DFT results

Calculations on a neutral Al-on-Ga antisite in GaAl5 (C2/m) (36-atom cell, Ga-rich) with DFT-PBE (remark: doubtful: it includes the strain energy of another functional's geometry) yield a defect formation energy of -0.17 eV.
With DFT-PBEsol, we obtain for the neutral point defect v_Ti (site 1 of 2) in Ti2W3CN4 (P3m1) (40-atom cell, from the pure elements) a defect formation energy of 3.02 eV.
With SevenNet-0 (machine-learned potential), we obtain for the neutral point defect O_i in ordered Zr0.25Ti0.75O2 (Cm) (48-atom cell, from the pure elements) a defect formation energy of 1.16 eV.
Calculations on the neutral point defect v_O (site 5 of 6) in La3YO6 (P3m1) (30-atom cell, from the pure elements) with DFT-PBE yield a defect formation energy of 6.59 eV.
With DFT-PBEsol, we obtain for a neutral O interstitial in NiAs-type SnCu (P63/mmc) (32-atom cell, Cu-rich) a defect formation energy of -0.37 eV.
Calculations on the neutral point defect N_i in TaNbN (P31m) (27-atom cell, from the pure elements) with MACE-MPA-0 (machine-learned potential) yield a defect formation energy of -1.63 eV.
With PBE+D3(BJ), we obtain for the neutral point defect Ti_Te in WTiS2Te2 (P-6m2) (24-atom cell, from the pure elements) a defect formation energy of 1.04 eV.
Calculations on the neutral point defect v_W (site 2 of 3) in NbW3S4Se4 (P3m1) (36-atom cell, from the pure elements) with MACE-MPA-0 (machine-learned potential) (remark: doubtful: it includes the strain energy of another functional's geometry) yield a defect formation energy of 3.52 eV.
With DFT (LDA), we obtain for a neutral S vacancy (5-fold site) in PbSnS2 (Amm2) (24-atom cell, from the pure elements) a defect formation energy of 2.20 eV.
Calculations on the neutral point defect v_Sb (site 1 of 3) in a sheet of Sb3GaSe4Te2 (20-atom cell, from the pure elements) with DFT-PBEsol yield a defect formation energy of 1.96 eV.
With SevenNet-0 (machine-learned potential), we obtain for the neutral point defect v_Cd (site 2 of 2) in ordered Cd0.4Hg0.2Zn0.4S (R3m) (30-atom cell, from the pure elements) a defect formation energy of 2.96 eV.
With DFT (LDA), we obtain for a neutral Sb vacancy in Al3SbP2 (Cc) (36-atom cell, from the pure elements) (remark: doubtful: it includes the strain energy of another functional's geometry) a defect formation energy of 3.72 eV.
Calculations on the neutral point defect v_W (next to 6 Se) in ordered WS0.5Se1.5 (P-3m1) (36-atom cell, from the pure elements) with DFT-r2SCAN (remark: doubtful: it includes the strain energy of another functional's geometry) yield a defect formation energy of 5.16 eV.
Calculations on the neutral point defect Li_i in w-BN (P63mc) (under +1.5% of biaxial strain in the (0001) plane, 48-atom cell, B-rich) with MS2 (remark: doubtful: it includes the strain energy of another functional's geometry) yield a defect formation energy of 7.74 eV.
Calculations on the neutral point defect v_In in ordered In0.25Al0.75As (Amm2) (32-atom cell, from the pure elements) with MACE-MPA-0 (machine-learned potential) yield a defect formation energy of 2.45 eV.
Calculations on the neutral point defect v_Cl in hexagonal LaCl3 (24-atom cell, La-rich) with MACE-MPA-0 (machine-learned potential) yield a defect formation energy of -0.30 eV.